Simulation summary

cubic Ir (#225), self-supporting film (orientation (111), thickness 1.11 nm), 5-atomic-layer slab, ordered Cl adsorption on the top side at a coverage of 7.8 × 10¹⁴ atoms/cm², conduction along [1-21] at 300 K; r2SCAN meta-GGA (remark: not checked against measurements; the adsorbed atoms are so close that they probably repel and overlap; for the clean film: its moments are unsure); ballistic conductance ratio G/G$_{clean}$ (same crystallographic direction) 0.868
α-cristobalite SiO$_{2}$(101) surface with 2.4 OSi(CH3)3 and 2.4 OH groups per nm², Si atom (in F3Si; bonded to 3 F, and to C of the surface) of reacted SiF4 (split into CH3F3Si (with CH3 from the slab, with no bond to the surface) and F (on Si)), adsorbed at a surface density of 0.61 × 10¹⁴ per cm²; HSE06 ΔSCF on r2SCAN+rVV10 geometries (remark: not checked against measurements; one of several forms of this termination; other products may be lower); Si 2p3/2 CLS relative to Si coordinated to 4 F in an isolated SiF$_{4}$ molecule -3.14 eV
free-standing ZrO$_{2}$ slab (parent phase: tetragonal P42/nmc, orientation: (101), cation layers: 5), Miller indices referred to a 3.6 × 3.6 × 5.2 Å cell, 3 H$_{2}$O adsorbed per 45 Å² surface cell on each side; PBEsol on r2SCAN+rVV10 geometries (remark: the same calculation in r2SCAN+rVV10 missed its lab check); surface energy σ (mean of both faces, relative to the crystal and free H2O at 0 K) -0.05 J m-2; [E(slab + n H$_{2}$O) − E(bare slab) − n E(H$_{2}$O)]/n -1.170 eV
Si DB with Si_2O backbonding near the SiO$_{2}$/Si(001) interface, 1.2 Å into the Si from interface 1, total charge -1, reaction: Si-H → bare Si + H in a nearby bond; r2SCAN meta-GGA (remark: one path at one site in one model; a carrier stays in the bands, so the reacting atoms have another charge; only H's modes are counted; the same calculation in HSE06 missed its lab check); change in forward barrier height due to zero-point energy, for hydrogen -0.072 eV; zero-point energy of the transition state minus that of the reactant state, with deuterium -0.051 eV; ΔZPE‡_rev (H) -0.049 eV; zero-point vibrational energy correction to the reverse activation barrier, deuterium isotope -0.035 eV; zero-point energy of the products minus that of the reactants, with hydrogen -0.023 eV; ZPE correction to the reaction energy (D) -0.017 eV
the reaction SiCl2* → SiCl* + Cl* on Rh(111) precovered with 7.9 CO per nm², 1.01 nm² cell; RPBE//rev-vdW-DF2 (remark: not checked against measurements); reaction energy E$_{rxn}$, non-interacting separate adsorbates -0.04 eV
amorphous InGaZnO4 of low density (4.75 g/cm³), O atom (bonded to 1 In, 1 Ga and 2 Zn; 2.89 Å from the defect) at interstitial H (charge -1; as a hydroxyl; nearest metals Ga at 2.5 Å, Zn at 2.5 Å, Ga at 2.9 Å, Zn at 2.9 Å and Zn at 3.2 Å); LAK on r2SCAN geometries (remark: such values missed their lab check; a learned potential made the glass; metals trap two of the electrons, and in HSE06 such forms are almost never as stable as charge +1; includes a lasting rearrangement of the glass); ¹⁷O quadrupole coupling constant (C_Q) -2.64 MHz
HF + Si(OH)$_{3}$(SiH$_{2}$OH) reaction yielding SiH$_{2}$F(OH) + SiH(OH)$_{3}$ in water, un-ionized molecules at 1 M in pure water, without explicit solvation; ωB97M-V/SMD//B3LYP-D4 (remark: checked against only a few measurements; the continuum hydrates HF too weakly); Gibbs free energy of reaction at 25 °C -168.5 kJ/mol; reaction electronic energy -161.8 kJ/mol
the gas-phase reaction GaCl(OH)2 → GaCl(OH) + OH; a collision-limit estimate on ωB97M-V//PBE0-D3(BJ) (remark: not checked against measurements); log10 k$_{∞}$ (s⁻¹), upper bound, 200 °C -27.3; log10 k$_{∞}$ (s⁻¹), upper bound, 300 °C -19.4; log10 k$_{∞}$ (s⁻¹), upper bound, 400 °C -13.8
dissociation of SiH$_{2}$I$_{2}$* into SiH$_{2}$I* and I* on the Si-terminated (112) surface of tetragonal MoSi$_{2}$ precovered with 16.9 Si/nm², surface cell area 1.24 nm²; RPBE//rev-vdW-DF2 (remark: not checked against measurements; the surface itself rearranges; the layer rearranges into a lower form than its reference; the layer has a lower arrangement that the search missed); reaction energy E$_{rxn}$, non-interacting separate adsorbates -1.46 eV
gas-phase reaction Ir(Me-amd)(cod) → Ir(cod) + Me-amd, Me-amd: N,N'-dimethylacetamidinato, cod: 1,5-cyclooctadiene; PBE0-D3(BJ) (remark: not checked against measurements); bond dissociation enthalpy at 298 K 449.1 kJ/mol; reaction entropy at 298 K and 1 bar 201 J/(mol K)
monoclinic HfO$_{4}$Zr (#7), C$_{\mathrm{O}}$-V$_{\mathrm{O}}$ pair, polar orthorhombic polymorph, Hf/Zr ordered in alternate (001) layers, net charge +2, O sites with coordination shells [2 × Hf at 2.04–2.14 Å + 1 × Zr at 2.17 Å] and [2 × Zr at 2.03–2.16 Å + 1 × Hf at 2.13 Å]; r2SCAN meta-GGA (remark: such values missed their lab check, which had only other elements; the frozen core may make Hf's shifts 10 to 20% too large); initial-state chemical shift of the hafnium 4f binding energy for one atom 1.8 Å from the centre of the defect, referenced to the perfect lattice -0.19 eV; initial-state chemical shift of the hafnium 4f binding energy for one atom 2.7 Å from the centre of the defect, referenced to the perfect lattice 0.02 eV
Sn in place of one Ru atom in the top plane of the Ru(10-10) surface; rev-vdW-DF2 (remark: this method missed its lab check on pure metals); energy change on replacing one ruthenium atom with tin (source: solid α-tin, sink: solid ruthenium) -1.85 eV; energy of the impurity at this site relative to the same kind of site 4.6 Å deep (negative means more stable here) -2.69 eV
gaseous ZnMe(CF3), name: methyl(trifluoromethyl)zinc; ωB97M-V//ωB97X-D3(BJ); contribution of zinc 4s atomic orbitals to the molecular orbital holding the excess electron in the relaxed anion 41 %; contribution of carbon 2p atomic orbitals to the molecular orbital holding the excess electron in the relaxed anion 14 %; contribution of carbon 2s atomic orbitals to the molecular orbital holding the excess electron in the relaxed anion 9 %; contribution from outside the free atoms' occupied shells to the extra electron's orbital in the optimised anion 34 %; RMS orbital radius of the additional electron in the relaxed negative ion 2.3 Å
substitutional Os on the W site in freestanding 2H-WS$_{2}$ monolayer; r2SCAN+rVV10; equilibrium charge state at midgap 0.00 e
dissociation of adsorbed Al(CH$_{3}$CH(CH$_{2}$)CH$_{3}$)(Cp) into adsorbed Al(Cp) and CH$_{3}$CH(CH$_{2}$)CH$_{3}$ fragments on the Al/Ni-terminated NiAl(110) surface; harmonic transition-state theory on rev-vdW-DF2 (remark: this method missed its lab check on barriers); log10(k$_{f}$/s⁻¹) at 200 °C 8.4; log10(k$_{f}$/s⁻¹) at 300 °C 9.1; log10(k$_{f}$/s⁻¹) at 400 °C 9.5; log10 k$_{b}$ (s⁻¹ per site, unit coverages) at 300 °C 8.5
P42/nmc tetragonal ZrO$_{2}$, Cr on 12.5% of cation sites, compensating O vacancies on 3.12% of O sites, zero external stress, random alloy modelled by one Zr$_{28}$Cr$_{4}$O$_{62}$ SQS; HSE06 hybrid DFT (remark: not checked against measurements; the tetragonal cell is distorted, and is tetragonal only on average); shortest pseudocubic lattice parameter 5.059 Å; intermediate pseudo-cubic cell parameter 5.095 Å; long-axis lattice parameter of the pseudocubic cell 5.125 Å